Simulation summary

formula  case  method  remark  common logarithm of the transition-state theory (TST) rate per bond per second with 1 molar pre-associated etchant at 80 °C
breaking of the Si-O bond in a cluster model of SiO<sub>2</sub>, Si(OSiH<sub>3</sub>)(OH)<sub>2</sub>-OSiH<sub>3</sub>, by HF with H<sub>3</sub>O⁺ participation in the aqueous phase  3 additional explicit water molecules, 1 M preassociated etchant, associative pathway  PBE0-D3(BJ)/SMD//B3LYP-D4  this method missed its lab check; the change with temperature is unreliable  0.3